DFT results

AgSbSe3 in C2/m, (100) facet, 6.8 Å film | DFT-PBEsol | electronic DOS in a window of about ±0.2 eV centered on the Fermi energy 0.381 states/eV per atom
calcium gold tin nitride Ca4AuSnN2 in Amm2, (010) facet, 5.2 Å film | HSEsol | electronic DOS in a window of about ±0.2 eV centered on the Fermi energy 0.204 states/eV per atom
intermetallic SrMg6La5 in Immm, (100) facet, 8.3 Å film | DFT-PBEsol | electronic DOS in a window of about ±0.2 eV centered on the Fermi energy 1.127 states/eV per atom
intermetallic ScAg8 in I4/mmm, (100) facet, 8.6 Å film | DFT-PBEsol (remark: doubtful) | electronic DOS in a window of about ±0.2 eV centered on the Fermi energy 0.495 states/eV per atom
MgFe4Sn6 in I-42m, (100) surface, 9.8 Å film | DFT-HSE06 | electronic DOS in a window of about ±0.2 eV centered on the Fermi energy 0.316 states/eV per atom | maximum local spin moment 3.115 μ_B
intermetallic TaCu2Al in P4/mmm | WC | electronic DOS in a window of about ±0.2 eV centered on the Fermi energy 0.487 states/eV per atom | average band velocity magnitude at EF 5.915 10⁵ m/s
Co2In3 in P-3m1 | DFT-r2SCAN | electronic DOS in a window of about ±0.2 eV centered on the Fermi energy 0.580 states/eV per atom | spin polarization P close to the Fermi level -52.27 % | maximum local spin moment 1.221 μ_B
intermetallic Ca5PdAg4 in P4/mmm, (110) facet, 5.1 Å film | DFT-PBEsol | electronic DOS in a window of about ±0.2 eV centered on the Fermi energy 0.579 states/eV per atom
intermetallic Fe3Al, (10-10) surface slab, about 9 Å thick ({10-10} on the underlying hexagonal axes) | DFT (LDA) | electronic DOS in a window of about ±0.2 eV centered on the Fermi energy 1.110 states/eV per atom | spin polarization P close to the Fermi level 5.75 % | maximum local spin moment 1.988 μ_B
rhodium germanide Rh2Ge, (100) surface slab, about 11 Å thick | DFT-HSE06 | electronic DOS in a window of about ±0.2 eV centered on the Fermi energy 0.488 states/eV per atom
cobalt nickel silicide CoNi2Si6 in C2/m, (100) facet, 5.7 Å film | DFT-PBEsol (remark: doubtful) | electronic DOS in a window of about ±0.2 eV centered on the Fermi energy 0.483 states/eV per atom
intermetallic TaIrAl in P-62m | DFT (LDA) | electronic DOS in a window of about ±0.2 eV centered on the Fermi energy 0.394 states/eV per atom
intermetallic WFe2Ni in I-4m2, (100) facet, 7.2 Å film | optB86b-vdW | electronic DOS in a window of about ±0.2 eV centered on the Fermi energy 1.160 states/eV per atom | spin polarization P close to the Fermi level -29.29 % | maximum local spin moment 2.632 μ_B
intermetallic SrMgAg5, (100) surface slab, about 7 Å thick, with Cu for the outermost Ag | DFT-r2SCAN (remark: doubtful) | electronic DOS in a window of about ±0.2 eV centered on the Fermi energy 0.427 states/eV per atom
SrPdRuGe2 in I-4m2, (100) surface, 6.3 Å film | DFT-PBEsol | electronic DOS in a window of about ±0.2 eV centered on the Fermi energy 0.645 states/eV per atom
palladium silver sulfide PdAgS4 in P2/c, (010) facet, 3.9 Å film | vdW-DF-cx | electronic DOS in a window of about ±0.2 eV centered on the Fermi energy 0.399 states/eV per atom